Computed values

r2SCAN + T-matrix and Boltzmann transport gives interstitial Cr in BN (space group F-43m) (neutral, 1e20 defects/cm³) (remark: this method missed its lab check; may not be converged in the phonon mesh; rough, as an atom is too loosely held to be harmonic) a lattice thermal conductivity at 300 K with defect scattering from force-constant changes only (defect mass neglected) of 162 W/(m·K).
r2SCAN + T-matrix and Boltzmann transport gives the point defect Na(Ge) in diamond-cubic germanium (charge state -3, off-site Na (interstitial–vacancy-like), free-carrier scattering neglected, defect concentration 1×10²⁰ cm⁻³) (remark: this method missed its lab check on dopants that give free carriers; rough, as an atom is too loosely held to be harmonic) a lattice thermal conductivity (T = 300 K, boundary mean free path Λb = 20 nm) of 5.38 W/(m·K), a lattice thermal conductivity (T = 300 K, boundary mean free path Λb = 100 nm) of 8.74 W/(m·K) and a lattice thermal conductivity (T = 300 K, boundary mean free path Λb = 1000 nm) of 13.0 W/(m·K).
r2SCAN + T-matrix and Boltzmann transport gives Ba on C's site in 4H-SiC (space group P63mc) (4H polytype, hexagonal (h) C site, charge +2, 2 unpaired electrons, no free-carrier scattering, 1e20 defects/cm³, averaged over directions) (remark: this method missed its lab check on dopants that give free carriers; the defect's scattering is probably a little low; leaves out scattering by the defect's spin or reorientation) a lattice thermal conductivity (T = 300 K, boundary mean free path Λb = 20 nm) of 22.9 W/(m·K), a lattice thermal conductivity (T = 300 K, boundary mean free path Λb = 100 nm) of 47.4 W/(m·K) and a lattice thermal conductivity (T = 300 K, boundary mean free path Λb = 1000 nm) of 76.7 W/(m·K).
HSE06 (partly with r2SCAN force constants) + T-matrix and Boltzmann transport gives the point defect H(N) in beta-trisilicon tetranitride (2c site of nitrogen on the threefold axis, q = -2, H relaxed to an off-site position resembling an interstitial adjacent to a vacancy, no scattering by free carriers, direction average) (remark: the same calculation in r2SCAN missed its lab check on dopants that give free carriers; the defect's scattering is probably a little low; this method makes the pure crystal's conductivity far too high; rough, as an atom is too loosely held to be harmonic) a 300 K lattice thermal conductivity at a defect density of 1E17 cm-3 of 204 W/(m·K), a kL (300 K, defect conc. 1e18 cm⁻³) of 201 W/(m·K), a lattice thermal conductivity at 300 K for a defect concentration of 1 × 10¹⁹ cm⁻³ of 175 W/(m·K), a lattice thermal conductivity at 300 K for a defect concentration of 1 × 10²⁰ cm⁻³ of 94.8 W/(m·K) and a κL at 300 K with 1 × 10²¹ defects/cm³ of 33.8 W/(m·K).
HSE06 (partly with r2SCAN force constants) + T-matrix and Boltzmann transport predicts that Cr on In's site in zinc-blende InAs (space group F-43m) (charge +1, 2 unpaired electrons, no free-carrier scattering, 1e20 defects/cm³) (remark: the same calculation in r2SCAN missed its lab check on dopants that give free carriers; leaves out scattering by the defect's spin or reorientation) has a lattice thermal conductivity κL at 300 K in the mass-only approximation for defect scattering of 23.5 W/(m·K).
r2SCAN + T-matrix and Boltzmann transport predicts that the point defect Ge(Zn) in zinc blende ZnSe (space group F-43m) (1 × 10²⁰ neutral defects per cubic centimeter) (remark: this method missed its lab check) has a lattice thermal conductivity κL at 300 K in the mass-only approximation for defect scattering of 18.1 W/(m·K) and a lattice thermal conductivity at 300 K with defect scattering from force-constant changes only of 10.2 W/(m·K).
r2SCAN + T-matrix and Boltzmann transport gives the point defect Mn(Zn) in wurtzite zinc monoxide (orientation-averaged, defect charge +1, spin moment 4 μB, concentration 1·10²⁰ cm⁻³, neglecting scattering by free electrons and holes) (remark: this method missed its lab check on dopants that give free carriers; leaves out scattering by the defect's spin or reorientation) a lattice thermal conductivity κL at 300 K in the mass-only approximation for defect scattering of 47.7 W/(m·K).
HSE06 (partly with r2SCAN force constants) + T-matrix and Boltzmann transport gives the point defect Co(In) in c-diindium trioxide (In site of S6 symmetry, charge state +1, 1 unpaired electrons, carrier scattering excluded, 1×10^20 cm^-3 defects) (remark: the same calculation in r2SCAN missed its lab check on dopants that give free carriers; the defect's scattering is probably a little low; leaves out scattering by the defect's spin or reorientation; the change in the bonds probably reaches beyond the atoms calculated) a lattice thermal conductivity at 300 K with defect scattering from force-constant changes only of 12.1 W/(m·K).
HSE06 (partly with r2SCAN force constants) + T-matrix and Boltzmann transport gives the point defect Pt(i) in zinc blende indium monophosphide (1 × 10²⁰ neutral defects per cubic centimeter) (remark: the same calculation in r2SCAN missed its lab check; from a small supercell, whose images affect the defect strongly; rough, as an atom is too loosely held to be harmonic) a lattice thermal conductivity (T = 300 K, boundary mean free path Λb = 20 nm) of 3.14 W/(m·K), a lattice thermal conductivity (T = 300 K, boundary mean free path Λb = 100 nm) of 5.53 W/(m·K) and a lattice thermal conductivity (T = 300 K, boundary mean free path Λb = 1000 nm) of 8.01 W/(m·K).
r2SCAN + T-matrix and Boltzmann transport predicts that the point defect Ni(i) in corundum-type gallium sesquioxide (orientation-averaged, defect charge +2, spin moment 2 μB, concentration 1·10²⁰ cm⁻³, neglecting scattering by free electrons and holes) (remark: this method missed its lab check on dopants that give free carriers; the defect's scattering is probably a little low; leaves out scattering by the defect's spin or reorientation) has a lattice thermal conductivity at 300 K with defect scattering from force-constant changes only (defect mass neglected) of 13.5 W/(m·K).
HSE06 (partly with r2SCAN force constants) + T-matrix and Boltzmann transport gives the point defect Zr(Al) in wurtzite aluminium nitride (space group P6_3mc) (defect conc. 1E20/cm3, q = -1, 2 unpaired e⁻, excl. free-carrier scattering) (remark: the same calculation in r2SCAN missed its lab check on dopants that give free carriers; the defect's scattering is probably a little low; leaves out scattering by the defect's spin or reorientation; from a small supercell, whose images affect the defect strongly) a κ_lat perpendicular to c at 300 K of 114 W/(m·K) and a lattice thermal conductivity along the c axis at 300 K of 115 W/(m·K).
PBEsol (partly with r2SCAN force constants) + T-matrix and Boltzmann transport gives interstitial Na in MgO (space group Fm-3m) (charge +1, no free-carrier scattering, 1e20 defects/cm³) (remark: the same calculation in r2SCAN missed its lab check on dopants that give free carriers; the defect's scattering is probably a little low; may not be converged in the phonon mesh) a lattice thermal conductivity at 300 K with defect scattering from force-constant changes only (defect mass neglected) of 33.7 W/(m·K).
PBEsol (partly with r2SCAN force constants) + T-matrix and Boltzmann transport gives the point defect Li(Ga) in α-gallium mononitride (charge state 0, 2 unpaired spins, defect concentration 1e20 cm⁻³) (remark: the same calculation in r2SCAN missed its lab check; leaves out scattering by the defect's spin or reorientation; the change in the bonds probably reaches beyond the atoms calculated; from a small supercell, whose images affect the defect strongly; sensitive to a small gap between the defect's levels) a κ_lat perpendicular to c at 300 K of 92.4 W/(m·K) and a lattice thermal conductivity along the c axis at 300 K of 91.4 W/(m·K).
HSE06 (partly with r2SCAN force constants) + T-matrix and Boltzmann transport gives the point defect In(Zr) in m-zirconium(IV) oxide (charge state -1, free-carrier scattering neglected, defect concentration 1×10²⁰ cm⁻³, lattice parameters a < b < c) (remark: the same calculation in r2SCAN missed its lab check on dopants that give free carriers; the defect's scattering is probably a little low; the host's anharmonic force constants fit less well than usual) a κph (∥ b, T = 300 K) of 10.9 W/(m·K).
HSE06 (partly with r2SCAN force constants) + T-matrix and Boltzmann transport gives the point defect Sr(Ga) in IGZO (ZnInGaO4) (space group R3m) (ordered approximant, 1e20 defects/cc, each with charge -1, excl. free-carrier scattering, directional avg.) (remark: the same calculation in r2SCAN missed its lab check on dopants that give free carriers; the defect's scattering is probably a little low; the real, disordered material conducts heat much less well) a lattice thermal conductivity at 300 K with defect scattering from force-constant changes only of 19.4 W/(m·K).
HSE06 (partly with r2SCAN force constants) + T-matrix and Boltzmann transport predicts that Cl on As's site in cubic BAs (space group F-43m) (charge +2, no free-carrier scattering, 1e20 defects/cm³) (remark: the same calculation in r2SCAN missed its lab check on dopants that give free carriers; from a small supercell, whose images affect the defect strongly; rough, as an atom is too loosely held to be harmonic) has a lattice thermal conductivity κL at 300 K in the mass-only approximation for defect scattering of 299 W/(m·K) and a lattice thermal conductivity at 300 K with defect scattering from force-constant changes only of 99.6 W/(m·K).